a free-standing (100) film of 12 cation layers cut from tetragonal (P42/nmc) HfO2 (indexed on a 3.6 × 3.6 × 5.2 Å cell, bare) was studied in one-shot HSE06 on r²SCAN+rVV10 orbitals and geometries (remark: not checked against measurements), where its ΔE_bulk of the parent phase relative to the m-phase (P21/c) equals 155.5 meV per cation.